## tetragonal zirconium trialuminide, (100) surface, 6.0 Å thick layer
PBE results
density of electronic states g(E) within roughly 0.2 eV on either side of the Fermi level: 0.691 states/eV per atom

## trigonal Pb₂AlCo₂ [No. 164], (101̄0) surface, 3.5 Å thick layer
LDA results
density of electronic states g(E) within roughly 0.2 eV on either side of the Fermi level: 1.361 states/eV per atom

## iridium oxide, (100) slab, roughly 11 Å in thickness, outermost O sites occupied by Se
LDA results
density of electronic states g(E) within roughly 0.2 eV on either side of the Fermi level: 0.673 states/eV per atom

## rhombohedral In₄AuCo [No. 166], (112̄0) surface, 4.5 Å thick layer
PBE results
density of electronic states g(E) within roughly 0.2 eV on either side of the Fermi level: 0.709 states/eV per atom

## α-AuTi3 [Pm-3m], (111) surface, 9.3 Å film
PBEsol results
density of electronic states g(E) within roughly 0.2 eV on either side of the Fermi level: 1.623 states/eV per atom

## monoclinic TiHfGeSi₃ [No. 5], (100) surface, 4.3 Å thick layer
r2SCAN+D3(BJ)-ATM results
density of electronic states g(E) within roughly 0.2 eV on either side of the Fermi level: 0.470 states/eV per atom

## rock salt scandium monosulfide [No. 225], (110) surface, 14.6 Å thick layer
BLYP results
density of electronic states g(E) within roughly 0.2 eV on either side of the Fermi level: 0.675 states/eV per atom

## mackinawite (FeS) [P4/nmm], sheet, 2 layers
r2SCAN+rVV10 results
remark: doubtful
density of electronic states g(E) within roughly 0.2 eV on either side of the Fermi level: 0.484 states/eV per atom

## trigonal ZrCu₂P₂ [No. 164], (0001) surface, 18.3 Å thick layer
LDA (VWN) results
density of electronic states g(E) within roughly 0.2 eV on either side of the Fermi level: 0.167 states/eV per atom

## trigonal NiPdSeTe [No. 156], (112̄0) surface, 4.0 Å thick layer
PBE results
density of electronic states g(E) within roughly 0.2 eV on either side of the Fermi level: 1.127 states/eV per atom

## Fe4Co, (100) film, about 11 Å thick ({211} on the underlying cubic axes), with Ru for the outermost Fe
PBEsol results
remark: doubtful
density of electronic states g(E) within roughly 0.2 eV on either side of the Fermi level: 1.114 states/eV per atom
spin polarization near the Fermi level: 0.73 %

## D019 AlZr₃, (0001) surface, 7.5 Å thick layer
PBEsol results
density of electronic states g(E) within roughly 0.2 eV on either side of the Fermi level: 1.798 states/eV per atom

## monoclinic NiPdGe₂ [No. 11], (010) surface, 7.0 Å thick layer
PBE results
density of electronic states g(E) within roughly 0.2 eV on either side of the Fermi level: 0.504 states/eV per atom

## monoclinic SnTiSe₄ [No. 10], two-dimensional (2D) nanosheet, 1-layer slab
PBE+D3(BJ) results
density of electronic states g(E) within roughly 0.2 eV on either side of the Fermi level: 0.212 states/eV per atom

## SnAuNi₂, (110) slab, approximately 9 Å thick
LDA (VWN) results
density of electronic states g(E) within roughly 0.2 eV on either side of the Fermi level: 0.633 states/eV per atom

## W2GeSi3 [Amm2], (010) surface, 6.9 Å film
PBEsol results
density of electronic states g(E) within roughly 0.2 eV on either side of the Fermi level: 0.653 states/eV per atom